We ran r²SCAN on the (0001) facet of Pt3Mg4 in R-3m (7.1 Å thick film) and found that its surface energy is 0.98 J m-2.
When the (010) facet of CuIr2Sr2Si3 in Amm2 (4.2 Å thick film) is calculated with PBEsol, the surface energy is 1.36 J m-2.
We ran SCAN+rVV10 on the (010) facet of PtK2Sb2 in Cmcm (14.5 Å thick film) (remark: doubtful: it includes the strain energy of another functional's geometry) and found that its surface energy is 0.28 J m-2.
We ran MACE-MPA-0 (machine-learned potential) on the (10-10) facet of Au3V in P63/mmc (9.9 Å thick film) (remark: not the ground state) and found that its surface energy is 0.78 J m-2.
We ran MACE-MPA-0 (machine-learned potential) on the (10-11) facet of Cu2Pt2Co in R-3m (9.2 Å thick film) and found that its surface energy is 1.76 J m-2.
When the (110) surface of YHfIr2 in P4/mmm (4.5 Å film) is calculated with PBEsol, the surface energy is 1.61 J m-2.
When the (0001) facet of Sn3Cu2 in R-3c (10.5 Å thick film) is calculated with LDA (remark: doubtful: it includes the strain energy of another functional's geometry), the surface energy is 1.08 J m-2.
We ran SG4 on the (11-20) facet of RhNaRb2Cl6 in P-3m1 (10.4 Å thick film) and found that its surface energy is 0.13 J m-2.